DFT results

With HSE06, we obtain for Zn_Pd in PdAl5 in I4/mcm (1 of 8 replaced) (remark: doubtful) a substitution energy of 3.02 eV.
Calculations on Si_Ni in Zr3NiO in Cmcm (1 of 6 replaced) with N12 yield a substitution energy of -1.12 eV.
With HSE06, we obtain for S_P (next to 4 Nb, 4 P and 1 Ta) in ordered Ta0.5Nb0.5SiP in P4mm (1 of 16 replaced) a substitution energy of 0.01 eV.
With r²SCAN+SOC, we obtain for Zn_In in Ti2MnIn in P4/mmm (1 of 8 replaced) (remark: doubtful: it includes the strain energy of another functional's geometry) a substitution energy of -0.09 eV.